La2YMg2 (Cmmm)
functional: r²SCAN
nearest neighbours (La–La): 3.24 Å
nearest neighbours (Y–Mg): 3.26 Å

AgCuNp2O8 (P-1)
functional: r²SCAN
nearest neighbours (Np–O): 1.89 Å
nearest neighbours (Cu–O): 1.95 Å
nearest neighbours (Ag–O): 2.05 Å

La5IrIn (P4/mmm)
functional: r²SCAN
nearest neighbours (La–Ir): 3.05 Å
nearest neighbours (La–La): 3.33 Å
nearest neighbours (La–In): 3.59 Å

CsLiNpBr5 (C2/c)
functional: r²SCAN+U
nearest neighbours (Li–Br): 2.55 Å
nearest neighbours (Np–Br): 2.90 Å
nearest neighbours (Cs–Br): 3.54 Å